Computed values

At the r2SCAN+U level, Ac3FeO6 (Cmc2_1, No. 36) shows a magnetic moment at the Fe site of 3.75 μB.
At the r2SCAN+U level, Tl2Cu3RhF12 (C2/m, No. 12) shows a magnetic moment at the Rh site of -0.58 μB.
At the r2SCAN+rVV10 level, CsYbInTe3 (Cmcm, No. 63) shows a magnetic moment at the Yb site of 0.14 μB.
According to r2SCAN+U, MgInUCl6 (P-31c, No. 163) has a magnetic moment at the U site of 2.72 μB.